- SnZnO2 (space group #99): MACE-MPA-0+D3(BJ) (machine-learned potential) (remark: without LO-TO splitting) highest zone-center phonon frequency 532 cm⁻¹